Calculated properties

* GaAs (F-43m), Mn on Ga's site at the Ga core of the Frank partial of vacancy type, Burgers vector 1/3⟨111⟩, line along ⟨110⟩, fault plane (111), lowest core structure found, one defect per 16.0 Å of line: r2SCAN Mn nearest-neighbour distance at the dislocation core (q = -1) 2.54 Å, Loewdin partial charge of the manganese atom at the dislocation core, for overall defect charge -1 1.08 e, Hirshfeld moment on the Mn atom at the dislocation core (q = -1) 4.47 μB, core-centre distance of the minimum-energy site, charge -1 5.4 Å, ΔV/V (Voronoi) of its most favorable site in the clean core (q = -1) 13.6 %
* silicon (Si) (Fd-3m, no. 227), Mn_i at the undissociated 60° dislocation core, Burgers vector 1/2⟨110⟩, line along ⟨110⟩, glide plane (111), core structure: glide set, with a 5/7 ring and its core atoms paired along the line, one defect per 15.4 Å of line: r2SCAN nearest-neighbor distance of Mn in bulk, q = +1 2.42 Å, q_Löwdin(Mn), bulk, defect charge +1 0.80 e, local magnetic moment of Mn in the bulk host, charge state +1 (Hirshfeld partitioning) 3.27 μB